First-principles data

r²SCAN+rVV10 gives the reaction O-Y(MeCp)2* + H2O → O-Y(MeCp)(OH)* + MeCpH (co-reactant's ligand exchange; following O-H* + Y(MeCp)3 → O-Y(MeCp)2* + MeCpH; the grafted Y is bonded to one O and one OH of the surface) on α-cristobalite SiO₂(101) with a single-silanol surface concentration of 4.9 × 10¹⁴ cm⁻² (1.63 nm² supercell) a Y-O distance at the transition state (a bond that the reaction forms) of 2.22 Å, a H-O distance at the transition state (a bond that the reaction forms) of 1.44 Å, a H-C distance at the transition state (a bond that the reaction forms) of 1.27 Å, a O-H distance at the transition state (a bond that the reaction breaks, shorter of two) of 1.05 Å, a O-H distance at the transition state (a bond that the reaction breaks, longer of two) of 1.40 Å and a Y-C distance at the transition state (a bond that the reaction breaks, shortest of 5) of 2.69 Å.